Computed values

AuAl3In2Se8 (P-4, no. 81) / HSE12 / theoretical band gap: 1.7 eV
BiN2F5 (Immm, no. 71), ε_biax = +3% in the (100) plane, all other strains zero / GW (G0W0@r2SCAN) / theoretical band gap: 6.7 eV
Pb7Se3Te4 (R-3m), R-3m order with 43% unlike pairs / DFT-HSE06 / theoretical band gap: 1.0 eV
Sr2GeS3 (C2/c, no. 15) / DFT-PBEsol / theoretical band gap: 2.1 eV